[r²SCAN] amorphous ZrO2–largely disordered AlTl interface, with 4.5 interfacial O atoms per nm² (remark: a learned potential made the glass; this method failed its lab check): EWF = 3.469 eV
[r2SCAN+rVV10] Pbcn BiVO4(010) on Pnma LaBO3(101): work of separation per unit area = 0.96 J m⁻², shortest distance across the interface = 2.29 angstrom, dipole potential step across the interface = 1.21 eV